When hexagonal vanadium monoarsenide [P63/mmc] is calculated with PBEsol, the ΔHf is -0.53 eV/atom.